Simulation summary

With r²SCAN, we obtain for BaAu5In (I-4m2, #119) a cell volume per atom of 21.6 Å^3/atom.